Calculated properties

crystal & system & functional & Lu effective coordination number & d$_{mean}$(Lu), bond length [Å] & Hf effective coordination number & d$_{mean}$(Hf), bond length [Å] & Zr effective coordination number & d$_{mean}$(Zr), bond length [Å] \\
\hline
polar orthorhombic (Pca21) Hf0.5Zr0.5O2 with Lu on 6.25% of the cation sites and compensating vacancies on 1.56% of the O sites & clamped to the polar phase's (001) plane at 0% biaxial strain, in its own lowest orientation, one quasi-random Hf15Zr15Lu2O63 cell & r2SCAN+rVV10 & 6.3 & 2.217 & 6.7 & 2.131 & 6.6 & 2.142 \\